Crystal	Symmetry	Case	Functional	Result
transition state of the gas-phase protolysis Ta(N(CH3)2)5 + H2O2 → Ta(N(CH3)2)4(OOH) + HN(CH3)2	-	singlet path	ωB97X-D3(BJ)	length of the Ta-N bond being cleaved 2.24 Å; Ta-N Mayer bond order (breaking bond) 0.59; length of the H-O bond being cleaved 1.23 Å; H-O Mayer bond order (breaking bond) 0.53; forming Ta–O bond length 2.33 Å; Mayer bond order between the bond-forming Ta and O atoms 0.47
Mo	Im-3m	Ta_Mo-N_i pair, 108-site supercell	r²SCAN	Ta–N interatomic distance (most energetically favourable geometry identified) 2.19 Å